Simulation summary

| compound | theory | remark | log10 k∞ (s⁻¹) at 200 °C | log10 k∞ (s⁻¹) at 300 °C | log10 k∞ (s⁻¹) at 400 °C |
|---|---|---|---|---|---|
| gas-phase reaction TaCl4(NHEt) → TaCl4(NH2) + C2H4 | transition-state theory on PBE0-D3(BJ) | not checked against measurements | -17.2 | -11.7 | -7.8 |